Calculated properties

formula & space group & system & functional & remark & result & measured \\
\hline
MnNi$_2$Pt$_3$ & P4/mmm, tetragonal & - & DFT (r2SCAN) & - & bulk modulus 214 GPa & - \\
Dy$_2$O$_3$ & P$\bar{3}$m1, trigonal & - & G₀W₀@r2SCAN & 4f levels left out & theoretical band gap by G0W0 6.40 eV & Dy2O3 (Ia-3): band gap = 5.0 eV \\
Y5TaWO12 & P-1 & - & DFT (r2SCAN) & - & shear modulus 76 GPa; Young's modulus 197 GPa & - \\
Ni$_4$Al$_3$Si & R$\bar{3}$m, rhombohedral & - & DFT (r2SCAN) & - & density 6.20 g/cm³; energy above competing phases 18 meV/atom; states at Fermi level 0.33 per eV per atom & - \\
Ag$_8$BiIn$_8$Te$_7$S$_7$At & P1, triclinic & - & HSEsol & - & theoretical least direct gap 0.76 eV; density 5.95 g/cm³; energy above competing phases 62 meV/atom & - \\
Co$_3$NiPt$_5$ & C2, monoclinic & (001) surface & DFT (r2SCAN) & - & work function 5.20 eV & - \\
Ga$_2$Al$_4$O$_9$ & C2/m, monoclinic & neutral O vacancy (VO) & DFT (r2SCAN) & - & change of the net moment by a vacancy 0.00 μB & - \\
ZnAl2SnAs4 & I-4 & interstitial H & DFT (r2SCAN) & - & volume that one added H atom takes up 15.3 Å³; change of the cell's net moment with one H atom added 0.00 μB & - \\